Calculated properties

* monoclinic C3H6N10O [P2_1/c]: HSE06 calculated band gap 2.1 eV